DFT results

At the PET-OMat-S (machine-learned potential) level, ordered Ta0.8Nb0.2 (space group No. 87) (remark: without LO-TO splitting) shows a highest zone-center phonon of 172 cm⁻¹.

At the hybrid DFT (HSE06) level, a slab cut parallel to the (010) plane of Br3CaIn (about 14 Å thick) shows an ionization energy of 6.05 eV.